Calculated properties

hydroxylated monoclinic HfO2(-111), with 2.3 terminal OH and 2.3 bridging OH per nm², surface Hf atom (bonded to 5 O, and to F of the adsorbate; 2.0 Å below the adsorbate-free surface's top heavy atom) beside reacted NF3 (split into FN (on O) and 2 × F (on Hf)), coverage 0.76 per nm²
functional: HSE06 ΔSCF on r2SCAN+rVV10 geometries
remark: its lab check passed, but had no case like this; its calibration, in a metal, may not carry over; other products may be lower; less sure for a transition metal in a compound
Hf 4f7/2 core-level binding energy (CLBE, from the surface's pre-adsorption vacuum level, aligned to one measured peak): 21.75 eV